{"formula": "I4/mcm Pt3Ge(211) on Fm-3m MgO(100)", "xc": "r2SCAN+rVV10", "minimum interfacial distance [Å]": 1.95, "interface dipole potential step ΔV [eV]": 1.79}
{"formula": "P-3m1 PdTe2(0001) on F-43m ScPdSb(110)", "xc": "r2SCAN+rVV10", "minimum interfacial distance [Å]": 2.69, "interface dipole potential step ΔV [eV]": 0.781}
{"formula": "tetragonal SmSF(001) covered by fcc Pt(100)", "xc": "r2SCAN+rVV10", "minimum interfacial distance [Å]": 2.39, "interface dipole potential step ΔV [eV]": 0.765}
{"formula": "tetragonal BiOF(001) covered by cementite-type Cr3C(011)", "xc": "r2SCAN+rVV10", "minimum interfacial distance [Å]": 1.95, "interface dipole potential step ΔV [eV]": 0.691}
{"formula": "cubic CaO(100) covered by bcc Ta(110), fit 2", "xc": "r2SCAN+rVV10", "minimum interfacial distance [Å]": 2.13, "interface dipole potential step ΔV [eV]": 4.05}
{"formula": "tetragonal SnO2(100) covered by WC-type MoP(10-10)", "xc": "r2SCAN+rVV10", "minimum interfacial distance [Å]": 1.59, "interface dipole potential step ΔV [eV]": -1.00}
{"formula": "Fd-3m SrPd2(110) on Pnma CaZrO3(100)", "xc": "r2SCAN+rVV10", "minimum interfacial distance [Å]": 2.37, "interface dipole potential step ΔV [eV]": 0.387}
{"formula": "trigonal SiO2(10-11) covered by cubic BaF2(110), fit 2", "xc": "r2SCAN+rVV10", "minimum interfacial distance [Å]": 1.61}
{"formula": "hexagonal BN(0001) covered by hexagonal Hf2S(0001)", "xc": "r2SCAN+rVV10", "minimum interfacial distance [Å]": 2.41, "interface dipole potential step ΔV [eV]": 1.44}
{"formula": "rhombohedral CdCl2(0001) covered by hexagonal LaZn5(10-10)", "xc": "r2SCAN+rVV10", "minimum interfacial distance [Å]": 2.55, "interface dipole potential step ΔV [eV]": -1.57}
{"formula": "P63/mmc Ti(10-10) on Fm-3m SrPo(100)", "xc": "r2SCAN+rVV10", "minimum interfacial distance [Å]": 2.86, "interface dipole potential step ΔV [eV]": 1.12}
{"formula": "Fm-3m VN(100) on Fm-3m NaBr(100)", "xc": "r2SCAN+rVV10", "minimum interfacial distance [Å]": 3.12, "interface dipole potential step ΔV [eV]": 0.594}
{"formula": "I41/amd YSi2(001) on F-43m ZnSe(100)", "xc": "r2SCAN+rVV10", "minimum interfacial distance [Å]": 2.36, "interface dipole potential step ΔV [eV]": -1.41}
{"formula": "cubic SrO(100) covered by cubic ThN(100), fit 2", "xc": "r2SCAN+rVV10", "minimum interfacial distance [Å]": 2.57, "interface dipole potential step ΔV [eV]": 1.59}
{"formula": "cubic CdF2(111) covered by rock-salt InTe(111)", "xc": "r2SCAN+rVV10", "minimum interfacial distance [Å]": 2.19, "interface dipole potential step ΔV [eV]": -0.351}
{"formula": "cubic CaO(100) covered by AuCu3-type TmIn3(100)", "xc": "r2SCAN+rVV10", "minimum interfacial distance [Å]": 2.16, "interface dipole potential step ΔV [eV]": 2.48}